Calculated properties

TaAg3 in P4/mmm, #123 was studied in RPA@r2SCAN (remark: doubtful: the cell and its end members may not have kept one structure), where its ΔH_mix from the Im-3m end members Ta and Ag equals 373.4 meV per atom.